Q: What does WC give for cubic Lu<sub>4</sub>CO<sub>3</sub> (space group Pm-3m, #221)?
A: The electronic DOS in a window of about ±0.4 eV centered on the Fermi energy is 0.264 states/eV per atom.

Task: estimate the HSE result for Sn-site Cd in trigonal Y<sub>3</sub>RhPd<sub>2</sub>Sn<sub>3</sub> (space group P31m, #157) (1-in-9 replacement).
Answer: electronic DOS in a window of about ±0.4 eV centered on the Fermi energy 0.357 states/eV per atom

Task: estimate the rev-vdW-DF2 result for orthorhombic TaTi<sub>3</sub>Si<sub>2</sub>Ge<sub>2</sub> (space group Pmm2, #25).
Answer: electronic DOS in a window of about ±0.4 eV centered on the Fermi energy 0.570 states/eV per atom

Task: estimate the r²SCAN result for orthorhombic Ta<sub>4</sub>Re<sub>3</sub>Ir (space group Pmmm, #47).
Answer: electronic DOS in a window of about ±0.4 eV centered on the Fermi energy 0.575 states/eV per atom, Hill shear modulus 133.4 GPa, VRH-averaged elastic modulus E 347.8 GPa, Poisson's ratio ν<sub>H</sub> in the Hill approximation 0.304, polycrystalline longitudinal sound velocity 5.000 km/s and transverse sound velocity v<sub>t</sub> of the polycrystalline aggregate 2.654 km/s

Q: What does WC give for a neutral interstitial N atom in trigonal VMnGaC (space group P-3m1, #164) (32-atom supercell)?
A: The electronic DOS in a window of about ±0.4 eV centered on the Fermi energy is 0.559 states/eV per atom, the spin polarisation in the vicinity of the Fermi level is -17.54 % and the largest on-site spin moment is 2.234 Bohr magnetons.

Q: What does HSE12s give for a neutral Rh vacancy (site 2 of 4) in Sr3CaRh8 (space group Cm) (36-atom cell) (remark: doubtful: the average over energy may be far from the value at the Fermi level itself, and can even change the other way)?
A: The electronic DOS in a window of about ±0.4 eV centered on the Fermi energy is 0.537 states/eV per atom.

Q: What does r2SCAN+rVV10 give for a neutral interstitial H atom in rhombohedral MnFeBr<sub>4</sub> (space group R-3m, #166) (24-atom supercell) (remark: doubtful: the cell, or its vacuum, may be too small for this result)?
A: The electronic DOS in a window of about ±0.4 eV centered on the Fermi energy is 0.104 states/eV per atom.

Task: estimate the SCAN+rVV10 result for tetragonal Ir<sub>2</sub>Ni<sub>3</sub>Cu<sub>3</sub>Al<sub>8</sub> (space group P4mm, #99).
Answer: electronic DOS in a window of about ±0.4 eV centered on the Fermi energy 0.324 states/eV per atom

Q: What does optB88-vdW give for monoclinic WMoS<sub>2</sub>Te<sub>2</sub> (space group P2<sub>1</sub>/m, #11)?
A: The electronic DOS in a window of about ±0.4 eV centered on the Fermi energy is 0.320 states/eV per atom.

Task: estimate the HSE result for Pd-site Cd (5-fold site) in orthorhombic La<sub>2</sub>Pd<sub>3</sub>TiGe<sub>4</sub> (space group C222, #21) (1-in-9 replacement).
Answer: electronic DOS in a window of about ±0.4 eV centered on the Fermi energy 0.311 states/eV per atom

Task: estimate the r²SCAN result for the neutral Ti vacancy in a sheet of Ti<sub>2</sub>MnTe<sub>6</sub> (27-atom supercell).
Answer: electronic DOS in a window of about ±0.4 eV centered on the Fermi energy 0.442 states/eV per atom, spin polarisation in the vicinity of the Fermi level 1.51 %, cell spin magnetic moment 7.93 Bohr magnetons and largest on-site spin moment 3.236 Bohr magnetons

Task: estimate the HSE result for Sb substituting for As (site 1 of 2) in a sheet of As3Se4 (1 in 12) (remark: doubtful).
Answer: electronic DOS in a window of about ±0.4 eV centered on the Fermi energy 0.325 states/eV per atom

Q: What does v2-sregTM give for Ag-site Hg (site 3 of 4) in triclinic Ag<sub>2</sub>F<sub>5</sub> (space group P-1, #2) (1-in-8 replacement)?
A: The electronic DOS in a window of about ±0.4 eV centered on the Fermi energy is 0.245 states/eV per atom.

Task: estimate the HISS result for Al-site In (site 2 of 3) in monoclinic RuCo<sub>2</sub>Ni<sub>3</sub>Al<sub>6</sub> (space group P2/m, #10) (8.33% In-doped).
Answer: electronic DOS in a window of about ±0.4 eV centered on the Fermi energy 0.229 states/eV per atom, spin polarisation in the vicinity of the Fermi level 6.13 % and largest on-site spin moment 1.488 Bohr magnetons

Task: estimate the HSE result for a neutral Ga vacancy in SrCa2Ga2 (space group P4/mbm) (30-atom cell).
Answer: electronic DOS in a window of about ±0.4 eV centered on the Fermi energy 0.575 states/eV per atom

Task: estimate the HSE result for Ga-site Sn (9-fold site) in hexagonal Hf<sub>3</sub>Co<sub>2</sub>Ga<sub>4</sub> (space group P-6, #174) (25% Sn-doped).
Answer: electronic DOS in a window of about ±0.4 eV centered on the Fermi energy 0.234 states/eV per atom

Task: estimate the HISS result for the neutral La vacancy (14-fold site) in trigonal La<sub>9</sub>Co<sub>2</sub>Sn<sub>3</sub> (space group P-3m1, #164) (28-atom supercell).
Answer: electronic DOS in a window of about ±0.4 eV centered on the Fermi energy 0.681 states/eV per atom

Q: What does r2SCAN+D3(BJ)-ATM give for the neutral S vacancy (next to 1 Nb and 2 Sn) in monoclinic SnHfNb<sub>2</sub>S<sub>8</sub> (space group P2/m, #10) (24-atom supercell)?
A: The electronic DOS in a window of about ±0.4 eV centered on the Fermi energy is 0.373 states/eV per atom.

Task: estimate the HSE result for a neutral B-on-Se antisite (5-fold site) in Hf3BSe3 (space group P21/m) (28-atom cell) (remark: doubtful: the average over energy may be far from the value at the Fermi level itself, and can even change the other way).
Answer: electronic DOS in a window of about ±0.4 eV centered on the Fermi energy 0.184 states/eV per atom

Task: estimate the HSE result for orthorhombic PtPd<sub>14</sub>Bi (space group Amm2, #38).
Answer: electronic DOS in a window of about ±0.4 eV centered on the Fermi energy 1.101 states/eV per atom

Task: estimate the r²SCAN result for Al-site Bi in orthorhombic Cu<sub>3</sub>Al (space group Pmmn, #59) (1-in-8 replacement).
Answer: electronic DOS in a window of about ±0.4 eV centered on the Fermi energy 0.292 states/eV per atom

Q: What does r²SCAN give for Au-site Pt (next to 12 Pd) in monoclinic Pd<sub>8</sub>Au<sub>3</sub> (space group C2/m, #12) (1-in-9 replacement)?
A: The electronic DOS in a window of about ±0.4 eV centered on the Fermi energy is 1.394 states/eV per atom.

Q: What does rVV10 give for Te-site Bi (site 1 of 2) in monoclinic SnPtS<sub>3</sub>Te (space group Cm, #8) (1-in-4 replacement)?
A: The electronic DOS in a window of about ±0.4 eV centered on the Fermi energy is 0.325 states/eV per atom.

Q: What does r2SCAN+SOC give for a neutral Ir vacancy in YIrAsO (space group P4/nmm) (32-atom cell)?
A: The electronic DOS in a window of about ±0.4 eV centered on the Fermi energy is 0.289 states/eV per atom.

Task: estimate the r2SCAN+SOC result for tetragonal AgCu<sub>2</sub>I<sub>4</sub> (space group I-4, #82).
Answer: electronic DOS in a window of about ±0.4 eV centered on the Fermi energy 0.681 states/eV per atom

Q: What does GFN1-xTB (tight binding) give for Nb-site Sb in trigonal NbW<sub>2</sub>S<sub>3</sub>Se<sub>3</sub> (space group P3m1, #156) (1-in-4 replacement)?
A: The electronic DOS in a window of about ±0.4 eV centered on the Fermi energy is 0.308 states/eV per atom.

Task: estimate the r2SCAN+rVV10 result for monoclinic TiMo<sub>3</sub>Te<sub>8</sub> (space group Cm, #8).
Answer: electronic DOS in a window of about ±0.4 eV centered on the Fermi energy 0.427 states/eV per atom

Task: estimate the HSE result for the neutral Ir vacancy in tetragonal Hf<sub>2</sub>TaIr (space group P4/mmm, #123) (32-atom supercell).
Answer: electronic DOS in a window of about ±0.4 eV centered on the Fermi energy 0.687 states/eV per atom

Task: estimate the MS-PBEl result for monoclinic Nb<sub>3</sub>WS<sub>8</sub> (space group Cm, #8).
Answer: electronic DOS in a window of about ±0.4 eV centered on the Fermi energy 0.544 states/eV per atom

Q: What does HSE06+D3(BJ) give for TiSe2 (space group P63/mmc)?
A: The electronic DOS in a window of about ±0.4 eV centered on the Fermi energy is 0.253 states/eV per atom.

Task: estimate the HSE result for hexagonal CaPd<sub>2</sub>Sn (space group P6<sub>3</sub>/mmc, #194).
Answer: electronic DOS in a window of about ±0.4 eV centered on the Fermi energy 0.415 states/eV per atom

Task: estimate the r2SCAN+rVV10 result for a neutral Ca vacancy (next to 3 Ca, 12 Ni and 1 Y) in Ca3YNi8 (space group Cm) (36-atom cell) (remark: doubtful: the average over energy may be far from the value at the Fermi level itself, and can even change the other way).
Answer: electronic DOS in a window of about ±0.4 eV centered on the Fermi energy 0.814 states/eV per atom